{"compound": "GaMg2N4P", "space_group": "Pmn21", "method": "r2SCAN", "max. principal κL (300 K, BTE, r2SCAN) [W/(m·K)]": 50.52}